First-principles data

When a Zn atom (neighbours O at 1.89, 1.93, 1.94 and 2.19 Å; nearest metal Ga at 2.77 Å; 2.83 Å from the defect) at an O vacancy (charge +2; the missing O was bonded to 1 In, 2 Ga and 1 Zn; nearest metals Ga at 2.1 Å, Ga at 2.2 Å, In at 2.5 Å, Zn at 2.8 Å and Ga at 3.7 Å) in amorphous InGaZnO4 of low density (5.53 g/cm³) is calculated with DFT-r2SCAN (remark: not checked against measurements; a learned potential made the glass; without the cell's charged background, about 0.2 eV higher per unit of positive charge; with the core hole its sign may differ), the initial-state Zn 1s binding-energy shift (relative to its element's mean in the defect-free film) is 0.59 eV and the initial-state Zn 1s binding-energy shift (relative to the same atom without the defect) is 0.44 eV.